{"compound": "Ba2VO(PO4)2", "space_group": "C2/c", "system": "V 2p, reference: vanadium, in space group 229", "method": "r²SCAN", "EB measured from E_VBM [eV]": 514.01, "XPS chemical shift [eV]": 1.91, "final-state contribution to the core-level shift [eV]": 0.70}
{"compound": "BaCuP2O7", "space_group": "P-1", "system": "Cu 2p, reference: copper, in space group 225", "method": "r²SCAN", "remark": "Divalent Cu's line probably comes out about 2 eV too low, so even the shift's sign may be wrong", "EB measured from E_VBM [eV]": 930.58, "XPS chemical shift [eV]": -2.12, "initial-state contribution to the core-level shift [eV]": -1.02, "final-state contribution to the core-level shift [eV]": -1.10}